First-principles data

DFT-r2SCAN run on Ag2BiAlS4 (silver bismuth aluminum sulfide) [Pmn21, #31], evaluated at temperature T = 300 K finished: median heat-carrier MFP = 14 nm, median heat-carrier speed = 1.5 km s⁻¹, κ-weighted median phonon relaxation time = 9.9 ps